DFT results

ferroelectric orthorhombic hafnium oxide, Ti–C complex (Ti_Hf–C_O), charge +1, spin 1/2, on the O site with 3 Hf at a mean 2.10 Å, about C1 symmetry, nucleus: Hf with 7 O at 2.04 to 2.42 Å, 3.23 Å from the atom with the most spin | HSE06 (remark: hardly checked against measurements for such a metal; this charge is never the stable one; the electron may be partly the host's own; the isotropic part lacks core polarization) | principal ¹⁷⁷Hf hyperfine value (smallest in size): 22.8 MHz | principal ¹⁷⁷Hf hyperfine value (middle in size): 23.2 MHz | principal ¹⁷⁷Hf hyperfine value (largest in size): 27.3 MHz
amorphous mixed oxide of indium, gallium and zinc in the atomic proportions 3:2:1, In atom (bonded to 6 O at 2.03 to 2.54 Å), defect-free, melt-quenched sample 7 | LAK on r2SCAN geometries (remark: such values missed their lab check, which had only other elements; a learned potential made the glass; the sign means little, as η is near 1) | quadrupole coupling C_Q of ¹¹⁵In: 177 MHz
solid Co(hfac)2(H2O)2, molecular crystal, sp. gr. C2/c, Z(primitive) = 2 | r2SCAN-D4//rev-vdW-DF2 (remark: the same calculation in rev-vdW-DF2 missed its lab check on differences between like compounds; melting and decomposition are ignored; this method overstates metal-organics' vapor pressures, on average over tenfold; the crystal has an imaginary mode; a very soft mode may overstate the entropy and pressure) | log10 of the vapor pressure in Pa (25 °C): -8.9 | log10 of the vapor pressure in Pa (125 °C): -1.4 | log10 of the vapor pressure in Pa (175 °C): 1.1 | log10 of the vapor pressure in Pa (225 °C): 3.0 | sublimation temperature at a vapor pressure of 1 Torr: 474 K
the reaction acac* + H2O* → Hacac* + OH* on Ir(100), Hacac: acetylacetone (enol), acac: acetylacetonate | r2SCAN+rVV10//rev-vdW-DF2 (remark: not checked against measurements) | reaction energy (each species adsorbed separately): -0.39 eV
bilayer of a-ZrO2 on top of a-Al2O3, O atom (bonded to 1 H at 0.97 Å and 3 Zr at 2.18 to 2.31 Å; bonded to the added H; 4.0 Å into the amorphous ZrO2 from the interface) at interstitial H (charge +1; 4.1 Å into the amorphous ZrO2 from the interface) in a stack | HSE06 ΔSCF (remark: atoms' shifts narrowly missed their lab check; one small model of the interface) | core-level O 1s binding-energy shift (relative to the same atom without the defect): 2.42 eV
bare, unpassivated (101) surface of the anatase polymorph of TiO2, C atom (bonded to O and W; one of 6 alike) of intact adsorbed W(CO)6, surface concentration Γ = 0.86 nm⁻² | HSE06 ΔSCF on r2SCAN+rVV10 geometries (remark: its lab check passed, but had no case like this) | core-level C 1s binding energy (from the vacuum level of the adsorbate-free surface, calibrated to one measured line): 293.63 eV
zircon-type ZrSiO4, H–P complex (H_i–P_Si), charge -1, spin 1/2, about C1 symmetry, nucleus: Si with 4 O at 1.62 to 1.63 Å, 3.01 Å from the atom with the most spin | HSE06 (remark: this charge is never the stable one; the isotropic part lacks core polarization) | principal ²⁹Si hyperfine value (smallest in size): -0.20 MHz | principal ²⁹Si hyperfine value (middle in size): -0.35 MHz | principal ²⁹Si hyperfine value (largest in size): -1.51 MHz
aniline adsorbed on fluorinated hexagonal La2O3(0001), with 15.0 F per nm², not dissociated, surface concentration 0.83E14 cm-2 | r2SCAN+rVV10 (remark: one of several forms of this termination; the surface is metastable, as it has a lower form) | shortest bond from adsorbate N to surface La: 2.77 Å | largest change in C-N bond length on adsorption: 0.027 Å
gas-phase insertion NbH3Cp2 + SiF2 → NbH2(SiHF2)Cp2 | PW6B95-D3(BJ)//ωB97X-D3(BJ) (remark: the same calculation in ωB97M-V missed its lab check on transition metals' reaction enthalpies) | reaction enthalpy at 298 K: -214.2 kJ/mol
regular Si atom (as a self-trapping site) near the interface of HfO2/SiO2 on Si(110), 0.9 Å into the amorphous SiO2 from interface 2, the first interface of SiO2 with HfO2, at a site bonded to 4 O, Fermi level at the VBM of Si | r²SCAN (remark: one site in one model; not checked against measurements) | formation energy from the neutral site as built (charge 0): 0.00 eV
RuSi (Pm-3m), under a constant hydrostatic pressure of 8 GPa, in tension along [100], other stresses relaxed, stress and strain counted from the hydrostatic state | r²SCAN (remark: not checked against measurements; in r2SCAN an instability sets in before the peak) | ideal tensile strength (first peak of the true stress): 32.1 GPa | engineering tensile strain at the peak stress: 10.9 %
amorphous Ga-Zn oxide (Ga:Zn = 5:1), Ga atom (bonded to 5 O; to 4 O without the defect; 3.77 Å from the defect) at an O vacancy (charge 0; the missing O was bonded to 2 Ga and 1 Zn; nearest metals Ga at 1.3 Å, Zn at 1.8 Å, Ga at 2.4 Å, Ga at 2.9 Å and Zn at 3.5 Å) | LAK on r2SCAN geometries (remark: such values missed their lab check; a learned potential made the glass) | quadrupole coupling C_Q of ⁷¹Ga: 14.3 MHz
Ge atom dissolved interstitially in amorphous Ti38B25N37, initially placed in the largest voids and relaxed, averaged over sites | PBEsol on r2SCAN geometries (remark: not checked against measurements; a learned potential made the glass) | solution energy (against bulk Ge): 1.48 eV
gas-phase abstraction pathway from Si(CH3)4 + CF3 to Si(CH2)(CH3)3 + CHF3 | ωB97X-D3(BJ) | reaction entropy at 298 K and 1 bar: 27.9 J/(mol K) | zero-point contribution to the reaction enthalpy: -1.7 kJ/mol
α-cristobalite SiO2(101) with 4.9 single Si-OH groups per nm², reaction O-Cu(acac)* + H2O → O-Cu(OH)* + Hacac (co-reactant's ligand exchange; following O-H* + Cu(acac)2 → O-Cu(acac)* + Hacac; the grafted Cu is bonded to one O of the surface), 1.63 nm² simulation cell | RPBE//r2SCAN+rVV10 (remark: not checked against measurements) | adsorption energy before reaction (negative if bound): -0.25 eV | reaction energy (from the separated reactants to the separated products): 0.58 eV | reaction energy (from the separated reactants to the adsorbed products, before desorption): 0.61 eV | desorption energy of the gaseous product: -0.03 eV
the reaction TiI2* + H* → TiI* + HI* on Si/Ti-terminated Ti5Si3(0001) | rev-vdW-DF2 (remark: this method puts whole depositions too far uphill; the program warned about an electronic state) | reaction energy (each species adsorbed separately): 2.89 eV
alpha-Al2O3 (R-3c), La on Al's site next to interstitial O, charge -1, spin 1/2, about C1 symmetry, nucleus: O with 2 Al at 1.85 Å, 1 O at 1.87 Å and 1 La at 2.44 Å, part of the defect and with the most spin | r2SCAN on HSE06 geometries (remark: this charge is never the stable one; in a test radical the isotropic part was over 25% off the all-electron value) | isotropic ¹⁷O hyperfine coupling a: -92.7 MHz | axial ¹⁷O hyperfine coupling b (A∥ = a + 2b): -87.1 MHz
WSi2 (tungsten disilicide) (I4/mmm, #139), one C atom captured by the W monovacancy, C coordinated by 5 Si, vacancy formation energy included, referenced to diamond and elemental W | r²SCAN (remark: not checked against measurements; vacancy energies converge slowly with the cell's size in this crystal) | solution energy (without zero-point energy): 6.01 eV
bixbyite In2O3 (Ia-3), Si on In's site next to a vacancy of In, charge -2, C1 symmetry, local vibrational mode: the 3rd highest of 4 | r²SCAN | share of the mode's kinetic energy (on the defect's Si): 0.35 | share of the mode's kinetic energy (on an O 1.68 Å from the defect's Si, the highest in share of 3 such): 0.30 | share of the mode's kinetic energy (on an O 1.68 Å from the defect's Si, the 2nd highest in share of 3 such): 0.18 | share of the mode's kinetic energy (on an O 1.68 Å from the defect's Si, the 3rd highest in share of 3 such): 0.11 | angle of the motion from a ⟨111⟩ direction (for the defect's Si): 21 degrees
silver at the coincidence-lattice interface between Ru(0001) and the N-terminated (0001) face of WC-type TaN, 1 solute per 1.01 nm², 16:13 surface unit cell match, twist angle 13.9°, TaN strain 2.2% and 2.2% | PBEsol (remark: the same calculation in r2SCAN missed its lab check; an idealized interface, with no sites tried inside the TaN; the fracture surfaces are metastable) | Rice-Wang change in the work of separation per solute atom (negative if embrittling) (solute on the TaN fracture surface): -0.20 eV
HF/H3O⁺ attack on the Si-N bond of SiF2-NH in the cyclic Si3N4 model cluster SiF2NH(SiH2NH) in aqueous solution, explicit solvation by 3 extra waters, 1 molar etchant in preassociated form, associative channel | LC-ωPBE-D3(BJ)/SMD//B3LYP-D4 (remark: this method missed its lab check; in ωB97M-V/SMD it lies below a neighboring minimum, so is no barrier from that side; a structure keeps a stray imaginary mode) | Gibbs energy of the second transition state relative to the separated reactants (Si-N breaks, 25 °C): -77.0 kJ/mol
a-InGaO (In:Ga = 2:1), O atom (bonded to 3 In and 1 Ga; 2.75 Å from the defect) at an O vacancy holding one H (charge -1; as H on metal; the missing O was bonded to 1 In and 2 Ga; nearest metals In at 1.5 Å, Ga at 2.1 Å, Ga at 2.1 Å, In at 3.2 Å and Ga at 3.4 Å) | HSE06 on r2SCAN geometries (remark: such values missed their lab check; a learned potential made the glass; the structure isn't a minimum in HSE06; it may ionize in a larger cell; metals trap two of the electrons, and in HSE06 such forms are almost never as stable as charge +1) | quadrupole coupling C_Q of ¹⁷O: 5.16 MHz
tetragonal strontium titanate, Cd atom occupying a Ti lattice site, spin state with total moment 0 μB for defect charge 0 and 1 μB for defect charge -1 | HSE06 (remark: one charge is never the lowest (negative U); one vibration describes it poorly; depends on the cell's size; may include a distortion of the host itself; from an extrapolated curve; such barriers missed their lab check, and real ones can be far lower) | Marcus capture barrier (electron capture at charge 0): 0.10 eV | classical capture barrier from the configuration-coordinate curves (hole capture at charge -1): 0.28 eV | Marcus capture barrier (hole capture at charge -1): 0.29 eV
ordered Hf0.5Zr0.5O2 (P21, #4), Fe interstitial defect, ordered alloy | r²SCAN (remark: this charge state isn't settled) | distance from the Fe atom to its nearest neighbour, O (charge +2): 1.91 Å | distance from the Fe atom to its nearest neighbour, O (charge 0): 1.89 Å